First-principles data

Task: estimate the r2SCAN+rVV10 result for K3CeCu2Cl9 in C2/m.
Answer: mean energy of the filled cerium 4f states measured from the Fermi level -0.61 eV

Q: What does DFT-r2SCAN give for MnN in P63/mmc?
A: The mean energy of the filled manganese 3d states measured from the Fermi level is -3.58 eV, the N 2p orbital occupancy per atom is 4.4 and the mean energy of the filled nitrogen 2p states measured from the Fermi level is -4.81 eV.

Q: What does r2SCAN+U give for CuMnFe4O8 in F-43m?
A: The mean energy of the filled oxygen 2p states measured from the Fermi level is -3.66 eV.

Q: What does DFT-r2SCAN give for La2VN3 in C2/c?
A: The mean energy of the filled lanthanum 4f states measured from the Fermi level is -2.78 eV.